## sapphire (Al<sub>2</sub>O<sub>3</sub>), Va<sub>Al</sub>-C<sub>Al</sub> associate, q = -3, point group C3
r²SCAN results
average C–O bond length over 3 bonds to the defect C: 1.387 Å
net μ<sub>spin</sub>: 1 μ_B